With DFT-r2SCAN, we obtain for V$_{2}$SrRa$_{2}$O$_{8}$ in R3m a calculated least direct gap of 4.18 eV and a calculated band gap with spin-orbit coupling of 4.12 eV. Calculations on CdZnTeSe in R3m with DFT-HSE06 yield a calculated least direct gap of 0.81 eV, a calculated band gap with spin-orbit coupling of 0.50 eV and a calculated least direct gap with spin-orbit coupling of 0.50 eV.